At the HSE06 level, PtZnSi in P4/nmm (remark: doubtful: it includes the strain energy of another functional's geometry) shows a ΔE_f of -0.54 eV per atom.

At the BEEF-vdW level, FeMn2Pt2Ni4 in Immm (remark: not the ground state; doubtful: it includes the strain energy of another functional's geometry) shows a ΔE_f of -0.10 eV per atom.

At the WC level, Sn2GeSiO8 in Cmmm (remark: doubtful: it includes the strain energy of another functional's geometry) shows a ΔE_f of -1.80 eV per atom.

According to r2SCAN, LaN in P63/mmc has a ΔE_f of -1.48 eV per atom. When LaN (Fm-3m) is measured, the formation enthalpy is -301.7 kJ/mol, or -1.5633 eV/atom (298 K).

At the PET-OMat-S (machine-learned potential) level, Cs3NbSeTe3 in R3m shows a ΔE_f of -0.93 eV per atom.

At the r2SCAN level, In4GeP2S in I-42m shows a ΔE_f of -0.36 eV per atom.

According to AM05, Ba2Zn4AlGaSn2 in Amm2 (remark: doubtful: it includes the strain energy of another functional's geometry) has a ΔE_f of -0.31 eV per atom.

According to r2SCAN, Ba3Pt3AlZn2In3 in Cm has a ΔE_f of -0.69 eV per atom.

At the WC level, K3BAs2 in C2/c shows a ΔE_f of -0.31 eV per atom.

At the LDA level, In3Al2P2Bi3 in R3m shows a ΔE_f of 0.03 eV per atom.

At the LDA level, CoAuSn4 in P4/mmm shows a ΔE_f of -0.16 eV per atom.

According to HSE06, Hf3Se4Te2 in P-3m1 (remark: doubtful: it includes the strain energy of another functional's geometry) has a ΔE_f of -1.34 eV per atom.

At the OFR2 level, TaMo2Si6 in C222 (remark: doubtful: it includes the strain energy of another functional's geometry) shows a ΔE_f of -0.41 eV per atom.

According to optB88-vdW, ordered Ga0.6Al0.4P0.8As0.2 in R3m (remark: doubtful: it includes the strain energy of another functional's geometry) has a ΔE_f of -0.51 eV per atom.

According to PBEsol, Ir2Si in Fm-3m has a ΔE_f of -0.47 eV per atom.

According to PBEsol, ordered ZnS0.2Se0.6Te0.2 in R3m has a ΔE_f of -0.38 eV per atom.

According to WC, CuAlBi in P63mc (remark: doubtful: it includes the strain energy of another functional's geometry) has a ΔE_f of 0.13 eV per atom.

At the PET-OMat-S (machine-learned potential) level, ZrFeIrIn in F-43m shows a ΔE_f of -0.35 eV per atom.

At the PBEsol level, Bi2Sn3As6 in R3m shows a ΔE_f of -0.04 eV per atom.

According to MS-B86bl, LiAg3TiSe4 in P-43m has a ΔE_f of -0.61 eV per atom.

According to HSE06+D3(BJ), ScSb3Se2Te4 in Pm has a ΔE_f of -0.56 eV per atom.

According to HSE06, ordered YCoSi0.5Ge0.5 in Imma has a ΔE_f of -0.62 eV per atom.

According to r2SCAN, Ba2AuAs in R-3m has a ΔE_f of -1.11 eV per atom.

At the r2SCAN level, BiAlO3 in Amm2 shows a ΔE_f of -2.26 eV per atom.

At the HSE06 level, Hf2Nb5 in R-3m shows a ΔE_f of 0.12 eV per atom.

According to LDA, ordered KSbS0.5Se1.5 in P1 (remark: doubtful: it includes the strain energy of another functional's geometry) has a ΔE_f of -0.68 eV per atom.

At the MACE-MPA-0 (machine-learned potential) level, Cs2NaAsBr5Cl in I4mm shows a ΔE_f of -1.43 eV per atom.

According to BEEF-vdW, Bi5SbAs3Se3 in Cm (remark: doubtful: it includes the strain energy of another functional's geometry) has a ΔE_f of -0.03 eV per atom.

At the HSE06 level, Cs2ZnMgI2Br4 in I4/mmm (remark: doubtful: it includes the strain energy of another functional's geometry) shows a ΔE_f of -1.46 eV per atom.

According to HSE06, CuPb2As3 in Cc has a ΔE_f of 0.06 eV per atom.

At the PET-MAD-S 1.6 (machine-learned potential) level, MgYPt2 in P4/mmm shows a ΔE_f of -1.09 eV per atom.

According to r2SCAN, NbCoGa2 in P4/mmm has a ΔE_f of -0.26 eV per atom.